First-principles data

H-covered AlN(0001)-2×2 with N adatoms, neutral B atom on Al's site, 1.00 nm² cell / HSE06-D3(BJ)//r2SCAN+rVV10 (remark: r2SCAN+rVV10 missed its lab check) / energy change on moving the solute from the fifth atomic layer to a covered top-layer site (negative if favourable): -1.01 eV
beta-Ga2O3, magnesium–zinc defect pair (MgGa–ZnGa), charge -1, spin 1/2, on the Ga site with 4 O at a mean 1.84 Å and the Ga site with 6 O at a mean 2.00 Å, about C1 symmetry, nucleus: Ga with 4 O at 1.83 to 1.86 Å, 3.3 Å from the atom with the most spin / PBEsol on HSE06 geometries (remark: the isotropic part lacks core polarization) / ⁶⁹Ga isotropic hyperfine coupling: -20.5 MHz / axial hyperfine coupling constant b of ⁶⁹Ga (with A∥ = a + 2b): 0.68 MHz
dissociation of adsorbed SiH3Cl into SiH3* and Cl* on the Ni/Si-terminated (111) surface of NiSi at a Cp precoverage of 1.9 nm⁻², A = 1.54 nm² / harmonic transition-state theory on r2SCAN+rVV10//rev-vdW-DF2 (remark: the same calculation in rev-vdW-DF2 missed its lab check on clean surfaces' barriers; an adsorbed state may be short-lived) / log10 of the forward rate coefficient in s⁻¹ at 200 °C: 10.3 / log10 of the forward rate coefficient in s⁻¹ at 300 °C: 10.6 / log10 of the forward rate coefficient in s⁻¹ at 400 °C: 10.8
interstitial O near the interface of HfSiO4 on Si(001), 7.1 Å into the amorphous HfSiO4 from interface 2, the lower (001) face of Si against HfSiO4, bonded to 1 Hf + 1 O at charge 0, bonded to 1 Hf + 1 Si at charge -2, Fermi level at the VBM of Si, against O2 molecules / DFT (r2SCAN) (remark: one site in one model; not checked against measurements) / E^f (q = 0): 1.36 eV / E^f (q = -2): -2.24 eV
C in #227, aluminum-vacancy complex (AlC–VC), charge -2, spin 1/2, about C2h symmetry, nucleus: C with 4 C at 1.54 to 1.55 Å, 2.47 Å from the atom with the most spin, mean of 4 alike / r2SCAN on HSE06 geometries (remark: in a test radical the isotropic part was over 25% off the all-electron value) / ¹³C Fermi contact term a: 9.08 MHz / b(¹³C) (where A∥ = a + 2b): 1.63 MHz
zinc-blende GaAs in F-43m, N on As's site next to a vacancy of As, net spin 1 μB at charge 0 and 0 μB at charge -1, in a metastable form at charge 0 / DFT (r2SCAN) (remark: one charge is never the lowest (negative U); this method missed its lab check) / (0/-) CTL above the VBM: 0.49 eV / (0/-) CTL below the CBM: 0.47 eV
bare InP(110), band of the umbrella of CH3 bonded to N (mixed with the antisymmetric deformation of CH3 bonded to Si; 2 modes per cell) at the reacting site after the step SiMe3(NMe2) → SiMe3* + NMe2*, 1.5 nm² cell / DFT (PBEsol) (remark: the product may have lower forms) / harmonic vibrational frequency (intensity-weighted average): 1367 cm-1
amorphous SiO2 with 4.1 OH per nm², band of the antisymmetric Si-O stretch of O bonded to two Si (mixed with the O-C stretch of CH3 bonded to O; one mode per cell) at the reacting site after the step O-H* + SiPh(OMe)3 → O-SiPh(OMe)2* + MeOH, 1.5 nm² cell / rev-vdW-DF2 (remark: such values missed their lab check in r2SCAN+rVV10; one small patch, and a learned potential made the glass; the product may have lower forms) / harmonic vibrational frequency: 981 cm-1